Simulation summary

Au6Ge3Sr2 (P31m) was studied in r²SCAN+SOC, where its density of states within about 0.4 eV of the Fermi energy equals 0.372 states/eV per atom.